Calculated properties

compound & theory & remark & result \\
\hline
amorphous Ge32Sb15Te53 & r2SCAN+rVV10 & a learned potential made the glass & density 5.641 g/cm³; Young's modulus 25.245 GPa; mean coordination 2.876; mean bond length 2.783 Å; formation energy 0.045 eV/atom \\
amorphous Si52Sr31Ti11B6 oxide & r2SCAN+rVV10 & a learned potential made the glass & density 3.289 g/cm³; Young's modulus 65.662 GPa; mean coordination of the cations 5.026; mean bond length 2.077 Å; formation energy -3.137 eV/atom \\
amorphous Si0.53Zr0.21La0.14P0.12O1.99 & r2SCAN+rVV10 & a learned potential made the glass & density 3.507 g/cm³; Young's modulus 71.682 GPa; mean coordination of the cations 4.821; mean bond length 1.917 Å; formation energy -3.143 eV/atom \\
Co0.52Fe0.36B0.12 glass & DFT (r2SCAN) & a learned potential made the glass & density 8.087 g/cm³; mean coordination 12.4; mean bond length 2.479 Å; formation energy 0.039 eV/atom \\
amorphous Se0.55Sb0.34Ge0.11 & r2SCAN+rVV10 & a learned potential made the glass & density 4.983 g/cm³; Young's modulus 18.841 GPa; mean coordination 2.633; mean bond length 2.593 Å; formation energy -0.154 eV/atom \\
amorphous Si0.38Hf0.34Al0.28O1.86 & r2SCAN+rVV10 & a learned potential made the glass & density 4.829 g/cm³; Young's modulus 100.607 GPa; mean coordination of the cations 4.831; mean bond length 1.875 Å; formation energy -3.253 eV/atom \\
amorphous tin zinc oxide (Zn/(Sn+Zn) = 0.32) & r2SCAN+rVV10 & a learned potential made the glass & density 6.303 g/cm³; Young's modulus 118.266 GPa; mean coordination of the cations 5.373; mean bond length 2.049 Å; formation energy -1.705 eV/atom \\
amorphous Zr0.48Ta0.29Al0.18Si0.05O2.06 & r2SCAN+rVV10 & a learned potential made the glass & density 5.80 g/cm³ \\
amorphous Se0.55Ge0.27In0.18 & r2SCAN+rVV10 & a learned potential made the glass & density 5.083 g/cm³; Young's modulus 28.852 GPa; mean coordination 3.203; mean bond length 2.586 Å; formation energy -0.325 eV/atom \\
amorphous Se0.54As0.23Sb0.23 & r2SCAN+rVV10 & a learned potential made the glass & density 4.93 g/cm³ \\
amorphous In11Se50Te39 & r2SCAN+rVV10 & a learned potential made the glass & density 5.300 g/cm³; Young's modulus 19.352 GPa; mean coordination 2.542; mean bond length 2.655 Å; formation energy -0.081 eV/atom \\
amorphous ZrHfSiTiOx (Zr:Hf:Si:Ti = 55:19:16:10) & r2SCAN+rVV10 & a learned potential made the glass & density 5.631 g/cm³; Young's modulus 128.436 GPa; mean coordination of the cations 6.065; mean bond length 2.058 Å; formation energy -3.512 eV/atom \\